At the r2SCAN+U level, NiSO4 [No. 31] shows a high-frequency edge of the phonon DOS of 1313 1/cm, a highest Γ-point LO phonon wavenumber of 1308 1/cm, an average phonon frequency of 503 1/cm, a first-moment Debye temperature of 965 K, a maximum phonon gap width Δω_max of 265 1/cm and a zero-point vibrational energy of 93.6 meV per atom.